When tetragonal (P42/nmc) Hf0.5Zr0.5O2 with Ho on 6.25% of the cation sites and compensating vacancies on 1.56% of the O sites (stress-free, one quasi-random Hf15Zr15Ho2O63 cell) is calculated with r²SCAN+rVV10, the Born effective charge Z* of Ho (average) is 3.99 e, the Born effective charge Z* of Hf (average) is 5.28 e, the Born effective charge Z* of Zr (average) is 5.40 e and the Born effective charge Z* of O (average) is -2.67 e.